Simulation summary

## O on C's site with added H near the interface of nitrided SiO2 on the polar faces of 4H-SiC, 3.3 Å into the 4H-SiC from interface 1, the Si face, (0001), of 4H-SiC against nitrided SiO2
r2SCAN results
remark: one site in one model; shallow levels aren't counted
stable charge with the Fermi level at the VBM of 4H-SiC: 1 e
stable charge with the Fermi level at the CBM of 4H-SiC: 0.00 e